With r²SCAN, we obtain for ScNb3O6 (space group P6322) a mean linear thermal expansion coefficient at 300 K within the full quasi-harmonic approximation (r2SCAN) of 6.0 ppm/K, a fraction of the positive contribution to thermal expansion canceled by modes with negative Grüneisen parameters at 300 K (r2SCAN) of 0.00 % and a ratio of lattice thermal conductivity to coefficient of linear thermal expansion at 300 K (r2SCAN) of 4.46 MW/m. Calculations on Sr6Mg23In (space group Fm-3m) with r²SCAN yield a mean linear thermal expansion coefficient at 300 K within the full quasi-harmonic approximation (r2SCAN) of 19.5 ppm/K, a fraction of the positive contribution to thermal expansion canceled by modes with negative Grüneisen parameters at 300 K (r2SCAN) of 11 % and an isochoric thermal pressure coefficient with all vibrational modes fully excited (r2SCAN) of 1.60 MPa/K.